{"compound": "ordered Mg0.5Zn0.5O", "space_group": "P4/mmm", "method": "PBEsol", "a-axis lattice constant [Å]": 3.004, "length of lattice vector c [Å]": 4.238, "crystal density [g cm⁻³]": 5.283, "⟨dNN⟩ [Å]": 2.119, "shortest nearest-neighbor distance [Å]": 2.119}
{"compound": "Hf1 S2 Se2 Sn1", "space_group": "Pm", "system": "atomically thin sheet, 1 layer", "method": "PBE+D3(BJ)", "remark": "doubtful", "vacuum work function [eV]": 5.92}
{"compound": "hexagonal-diamond Ge", "space_group": "P63/mmc", "system": "neutral O interstitial, 36-atom cell, from the pure elements", "method": "PBE", "remark": "doubtful: it includes the strain energy of another functional's geometry", "formation enthalpy [eV]": -1.03}
{"compound": "Cu2 Na1", "space_group": "Fd-3m", "system": "Zr-for-Na substitution (ZrNa), 1 in 8", "method": "PBEsol", "substitutional energy [eV]": -0.42}